| Crystal | Space group | Functional | Largest longitudinal component of the piezoelectric stress tensor in any direction [C/m²] | Maximum longitudinal piezoelectric strain coefficient [pC/N] | Largest shear piezoelectric strain coefficient [pC/N] | Absolute value of the hydrostatic piezoelectric charge coefficient [pC/N] | Maximum longitudinal piezoelectric voltage coefficient [mV m/N] | max. thickness-mode k² [%] |
|---|---|---|---|---|---|---|---|---|
| zinc telluride | P6422, hexagonal | r2SCAN+rVV10 and r2SCAN | 0.00 | 0.0 | 15.1 | 0.0 | 0.0 | 0.0 |